First-principles data

compound  system  theory  remark  lower limit of log10 of the uptake rate on H-terminated Si(110) over that on SiO2 (400 °C)  lower limit of log10 of the uptake rate on H-terminated Si(110) over that on SiO2 (500 °C)  lower limit of log10 of the uptake rate on H-terminated Si(110) over that on SiO2 (600 °C)  upper limit of log10 of the uptake rate on H-terminated Si(110) over that on SiO2 (400 °C)  upper limit of log10 of the uptake rate on H-terminated Si(110) over that on SiO2 (500 °C)  upper limit of log10 of the uptake rate on H-terminated Si(110) over that on SiO2 (600 °C)
Si(110), with one H on each top Si atom versus amorphous SiO2 with 4.1 OH per nm²  initial uptake of AsH3 with no inhibitor, precursor at 10 Pa  transition-state theory on rev-vdW-DF2//r²SCAN+rVV10 (no better than guessing on published processes)  this method missed its lab check on sticking probabilities; first steps on ideal surfaces, not a film's selectivity; one patch of a glass that a learned potential made; the limits are for a further step that takes 1 s or no time; the slab has a lower form; this approach missed its lab check on selectivity  0.4  0.4  0.4  3.2  2.8  2.5